Computed values

1. Pb2YNbO6 (C2/m): MACE-MPA-0 (machine-learned potential) atomic volume 14.9 Å³/atom
2. SrFeAlSe4 (P4/nbm), at 3 GPa: AM05 magnetic moment 0.66 μB per atom
3. vanadium gallium carbide (V3GaC) (Cmcm), at 3 GPa: DFT-r2SCAN longest C–neighbour distance in the first coordination sphere 2.019 Å, change in cell volume -1.510 %
4. AlB7P6As2 (P3m1): DFT-r2SCAN computed bandgap energy 0.00 eV
5. vanadium hafnium sulfide (VHfS4) (I-4): PET-OMat-S (machine-learned potential) ΔE_f -0.89 eV atom⁻¹
6. C16H6Cl2N4 (P21/c), at 4 GPa: HSE06+D3(BJ) lowest Γ-point phonon frequency excluding acoustic modes (imaginary reported as negative) 28.32 cm-1
7. tetragonal strontium hafnate, -1.5% uniaxial strain along [110]: PET-MAD-S 1.6 (machine-learned potential) ΔE vs. the undeformed cell 2.740 meV/atom, uniaxial stress (+ tensile, − compressive) -4.301 GPa
8. MgZrPd2 intermetallic (Cmmm): DFT-r2SCAN atomic volume 17.4 Å³/atom